First-principles data

At the PBEsol level, δ′-niobium nitride in P63/mmc shows a density of states N(E) averaged over approximately E_F ± 0.4 eV of 0.210 states/eV per atom.
At the PBE level, a neutral cobalt vacancy in Fe2CoNiB4 in Pm (32 atoms per supercell) shows a density of states N(E) averaged over approximately E_F ± 0.4 eV of 0.569 states/eV per atom, a spin polarization ratio near the Fermi energy of -33.75 %, a cell spin magnetic moment of 5.001 μB and a largest local magnetic moment (spin contribution) of 0.871 μB.
At the PBEsol level, bismuth at the arsenic position in NbSiAs in P4/nmm (on 1 of 8 sublattice sites) shows a density of states N(E) averaged over approximately E_F ± 0.4 eV of 0.250 states/eV per atom.
According to r²SCAN, Si7C in P-4m2 has a density of states N(E) averaged over approximately E_F ± 0.4 eV of 0.045 states/eV per atom.
According to r²SCAN, neutral antisite silicon on the tantalum sublattice in TiTaSi4 in F222 (48 atoms per supercell) has a density of states N(E) averaged over approximately E_F ± 0.4 eV of 0.324 states/eV per atom.
According to LDA, WVS4 in P-6m2 has a density of states N(E) averaged over approximately E_F ± 0.4 eV of 0.401 states/eV per atom, a largest local magnetic moment (spin contribution) of 0.000 μB and a spin polarization ratio near the Fermi energy of -6.54 %.
At the LDA level, boron at the silicon position in WSiC2 in R3m (on 1 of 7 sublattice sites) shows a density of states N(E) averaged over approximately E_F ± 0.4 eV of 0.365 states/eV per atom.
At the PBEsol level, NaTiNBr in R3m shows a density of states N(E) averaged over approximately E_F ± 0.4 eV of 0.469 states/eV per atom, a spin polarization ratio near the Fermi energy of 36.87 % and a largest local magnetic moment (spin contribution) of 0.704 μB.